Calculated properties

Cu3Au-type PtCu₃, pressure: 9 GPa by PBE => cell volume per atom 12.3 A^3/atom
lonsdaleite Si, +1.5% isotropic strain within the (101̄0) plane by B3LYP => calculated E_g^dir 2.254 eV; vs expt.: unstrained Si (diamond, Fd-3m): smallest direct gap = 3.35 eV (0 K, at zone centre)